First-principles data

Crystal	Symmetry	Case	Method	Remark	Result
ferroelectric orthorhombic hafnium oxide	-	titanium-hydrogen pair (Ti$_{\mathrm{Hf}}$–H$_{\mathrm{i}}$), charge +2, spin 1/2, about C1 symmetry, nucleus: Hf with 7 O at 2.03 to 2.23 Å, 3.17 Å from the atom with the most spin	hybrid DFT (HSE06)	the electron may be partly the host's own	N↑ − N↓ in the atom's Voronoi cell -0.005 electrons; d-projected spin magnetization within the atom's PAW sphere -0.005 electrons
4H-silicon carbide	P6$_{3}$mc	sulfur-vacancy pair (S$_{\mathrm{C}}$–V$_{\mathrm{Si}}$), 4H polytype, charge 0, spin 1, on the hexagonal site of C and the hexagonal site of Si, about Cs symmetry, nucleus: C with 3 Si at 1.83 Å, with the most spin, mean of 2 alike	r²SCAN on HSE06 geometries	-	N↑ − N↓ in the atom's Voronoi cell 0.559 electrons